DFT results

Calculations on Ga5AlP2As4 in Pmm2 with PET-MAD-S 1.6 (machine-learned potential) yield a lowest optical-branch frequency at the BZ center (negative for an imaginary mode) of 56.28 cm-1.